scalar-relativistic Hartree-Fock predicts that an isolated system of one neutral zirconium atom and one neutral iodine atom (lowest electronic state found, head-on collision, by centre-of-mass energy) (remark: not checked against measurements) has an apsis of the collision at 1000 eV of 0.708 angstrom and an apsis of the collision at 3000 eV of 0.503 angstrom. scalar-relativistic PBE0 gives an isolated system of one neutral potassium atom and one neutral antimony atom (lowest electronic state found, head-on collision, by centre-of-mass energy) (remark: not checked against measurements) an apsis of the collision at 1000 eV of 0.601 angstrom and an apsis of the collision at 3000 eV of 0.407 angstrom. scalar-relativistic MP2 gives an isolated pair of neutral He and Ir atoms (lowest electronic state found, head-on collision, by centre-of-mass energy) (remark: not checked against measurements; lacks spin-orbit coupling, which matters here) an apsis of the collision at 1 eV of 1.704 angstrom, an apsis of the collision at 3 eV of 1.302 angstrom, an apsis of the collision at 10 eV of 1.083 angstrom, an apsis of the collision at 30 eV of 0.883 angstrom and an apsis of the collision at 100 eV of 0.659 angstrom. scalar-relativistic Hartree-Fock gives an isolated system of one neutral potassium atom and one neutral barium atom (lowest electronic state found, head-on collision, by centre-of-mass energy) (remark: not checked against measurements) an apsis of the collision at 1000 eV of 0.608 angstrom and an apsis of the collision at 3000 eV of 0.4164 angstrom. scalar-relativistic CCSD(T) predicts that an isolated system of one neutral boron atom and one neutral gallium atom (lowest electronic state found, head-on collision, by centre-of-mass energy) (remark: not checked against measurements) has an apsis of the collision at 1000 eV of 0.3322 angstrom and an apsis of the collision at 3000 eV of 0.2029 angstrom. scalar-relativistic CCSD(T) gives the isolated neutral Bi–Bi diatomic system (lowest electronic state found, head-on collision, by centre-of-mass energy) (remark: not checked against measurements; lacks spin-orbit coupling, which matters here) an apsis of the collision at 1 eV of 2.151 angstrom, an apsis of the collision at 3 eV of 2.062 angstrom, an apsis of the collision at 10 eV of 1.880 angstrom, an apsis of the collision at 30 eV of 1.646 angstrom, an apsis of the collision at 100 eV of 1.358 angstrom and an apsis of the collision at 300 eV of 1.101 angstrom. scalar-relativistic r2SCAN predicts that an isolated system of one neutral niobium atom and one neutral indium atom (lowest electronic state found, head-on collision, by centre-of-mass energy) (remark: not checked against measurements) has an apsis of the collision at 1 eV of 2.120 angstrom, an apsis of the collision at 3 eV of 2.002 angstrom, an apsis of the collision at 10 eV of 1.772 angstrom, an apsis of the collision at 30 eV of 1.505 angstrom, an apsis of the collision at 100 eV of 1.200 angstrom and an apsis of the collision at 300 eV of 0.937 angstrom. scalar-relativistic ωB97M-V gives an isolated system of one neutral krypton atom and one neutral silver atom (lowest electronic state found, head-on collision, by centre-of-mass energy) (remark: not checked against measurements) an apsis of the collision at 1000 eV of 0.664 angstrom and an apsis of the collision at 3000 eV of 0.4708 angstrom. scalar-relativistic CCSD(T) predicts that an isolated system of one neutral gallium atom and one neutral lutetium atom (lowest electronic state found, head-on collision, by centre-of-mass energy) (remark: not checked against measurements) has an apsis of the collision at 1 eV of 2.069 angstrom, an apsis of the collision at 30 eV of 1.395 angstrom and an apsis of the collision at 100 eV of 1.112 angstrom. scalar-relativistic LDA predicts that the isolated neutral Sc–Sc diatomic system (lowest electronic state found, head-on collision, by centre-of-mass energy) (remark: not checked against measurements) has an apsis of the collision at 1000 eV of 0.4811 angstrom and an apsis of the collision at 3000 eV of 0.3203 angstrom. scalar-relativistic PBE0 gives an isolated pair of neutral Li and N atoms (lowest electronic state found, head-on collision, by centre-of-mass energy) (remark: not checked against measurements) an apsis of the collision at 1000 eV of 0.1459 angstrom and an apsis of the collision at 3000 eV of 0.0683 angstrom. scalar-relativistic ωB97M-V gives an isolated pair of neutral C and Cs atoms (lowest electronic state found, head-on collision, by centre-of-mass energy) (remark: not checked against measurements) an apsis of the collision at 1000 eV of 0.4408 angstrom and an apsis of the collision at 3000 eV of 0.2785 angstrom. scalar-relativistic ωB97M-V gives the isolated neutral S–S diatomic system (lowest electronic state found, head-on collision, by centre-of-mass energy) (remark: not checked against measurements) an apsis of the collision at 1000 eV of 0.4287 angstrom and an apsis of the collision at 3000 eV of 0.2637 angstrom. scalar-relativistic CCSD(T) gives an isolated pair of neutral O and W atoms (lowest electronic state found, head-on collision, by centre-of-mass energy) (remark: not checked against measurements; lacks spin-orbit coupling, which matters here) an apsis of the collision at 1 eV of 1.293 angstrom, an apsis of the collision at 3 eV of 1.263 angstrom, an apsis of the collision at 10 eV of 1.186 angstrom, an apsis of the collision at 30 eV of 1.056 angstrom and an apsis of the collision at 100 eV of 0.862 angstrom. scalar-relativistic LDA gives an isolated pair of neutral C and Pb atoms (lowest electronic state found, head-on collision, by centre-of-mass energy) (remark: not checked against measurements; lacks spin-orbit coupling, which matters here) an apsis of the collision at 1 eV of 1.512 angstrom, an apsis of the collision at 3 eV of 1.450 angstrom, an apsis of the collision at 10 eV of 1.316 angstrom, an apsis of the collision at 30 eV of 1.130 angstrom and an apsis of the collision at 100 eV of 0.888 angstrom. scalar-relativistic CCSD(T) predicts that an isolated system of one neutral bromine atom and one neutral rhodium atom (lowest electronic state found, head-on collision, by centre-of-mass energy) (remark: not checked against measurements) has an apsis of the collision at 1 eV of 1.792 angstrom, an apsis of the collision at 3 eV of 1.717 angstrom, an apsis of the collision at 10 eV of 1.565 angstrom, an apsis of the collision at 30 eV of 1.367 angstrom, an apsis of the collision at 100 eV of 1.121 angstrom and an apsis of the collision at 300 eV of 0.892 angstrom. scalar-relativistic ωB97M-V gives an isolated system of one neutral sulfur atom and one neutral gallium atom (lowest electronic state found, head-on collision, by centre-of-mass energy) (remark: not checked against measurements) an apsis of the collision at 1 eV of 1.589 angstrom, an apsis of the collision at 3 eV of 1.528 angstrom, an apsis of the collision at 10 eV of 1.390 angstrom, an apsis of the collision at 30 eV of 1.192 angstrom, an apsis of the collision at 100 eV of 0.923 angstrom and an apsis of the collision at 300 eV of 0.701 angstrom. scalar-relativistic PBE0 predicts that an isolated system of one neutral sulfur atom and one neutral krypton atom (lowest electronic state found, head-on collision, by centre-of-mass energy) (remark: not checked against measurements) has an apsis of the collision at 1 eV of 2.353 angstrom, an apsis of the collision at 3 eV of 1.843 angstrom, an apsis of the collision at 10 eV of 1.568 angstrom, an apsis of the collision at 30 eV of 1.321 angstrom, an apsis of the collision at 100 eV of 1.039 angstrom and an apsis of the collision at 300 eV of 0.764 angstrom. scalar-relativistic Hartree-Fock gives an isolated system of one neutral yttrium atom and one neutral molybdenum atom (lowest electronic state found, head-on collision, by centre-of-mass energy) (remark: not checked against measurements) an apsis of the collision at 3 eV of 2.086 angstrom, an apsis of the collision at 10 eV of 1.697 angstrom, an apsis of the collision at 30 eV of 1.431 angstrom, an apsis of the collision at 100 eV of 1.154 angstrom, an apsis of the collision at 300 eV of 0.912 angstrom and an apsis of the collision at 1000 eV of 0.658 angstrom. scalar-relativistic r2SCAN gives an isolated pair of neutral As and Pt atoms (lowest electronic state found, head-on collision, by centre-of-mass energy) (remark: not checked against measurements; lacks spin-orbit coupling, which matters here) an apsis of the collision at 1 eV of 1.726 angstrom, an apsis of the collision at 3 eV of 1.674 angstrom, an apsis of the collision at 10 eV of 1.554 angstrom, an apsis of the collision at 30 eV of 1.380 angstrom and an apsis of the collision at 100 eV of 1.147 angstrom. scalar-relativistic r2SCAN predicts that an isolated system of one neutral hydrogen atom and one neutral gallium atom (lowest electronic state found, head-on collision, by centre-of-mass energy) (remark: not checked against measurements) has an apsis of the collision at 1000 eV of 0.1628 angstrom and an apsis of the collision at 3000 eV of 0.0828 angstrom. scalar-relativistic CCSD(T) gives the isolated neutral Zr–Zr diatomic system (lowest electronic state found, head-on collision, by centre-of-mass energy) (remark: not checked against measurements) an apsis of the collision at 1 eV of 1.809 angstrom, an apsis of the collision at 3 eV of 1.737 angstrom, an apsis of the collision at 10 eV of 1.595 angstrom, an apsis of the collision at 30 eV of 1.404 angstrom, an apsis of the collision at 100 eV of 1.151 angstrom and an apsis of the collision at 300 eV of 0.909 angstrom. scalar-relativistic CCSD(T) predicts that an isolated pair of neutral Ir and Pt atoms (lowest electronic state found, head-on collision, by centre-of-mass energy) (remark: not checked against measurements; lacks spin-orbit coupling, which matters here; less sure, as one determinant describes the pair poorly) has an apsis of the collision at 1 eV of 1.860 angstrom. scalar-relativistic Hartree-Fock predicts that an isolated pair of neutral F and Cs atoms (lowest electronic state found, head-on collision, by centre-of-mass energy) (remark: not checked against measurements) has an apsis of the collision at 1000 eV of 0.4941 angstrom and an apsis of the collision at 3000 eV of 0.3258 angstrom.